crystal & system & theory & remark & axial hyperfine parameter b of ⁹¹Zr (defined by A∥ = a + 2b) [MHz] \\
\hline
baddeleyite (zirconia) & Hf–C defect pair (Hf$_\text{Zr}$–C$_\text{O}$), charge -1, spin 1/2, on the O site with 4 Zr at a mean 2.21 Å, about C1 symmetry, nucleus: Zr with 6 O at 2.05 to 2.31 Å and 1 C at 2.27 Å, 2.27 Å from the atom with the most spin & DD-PBE0 on HSE06 geometries & this charge is never the stable one; the isotropic part lacks core polarization & -18.7 \\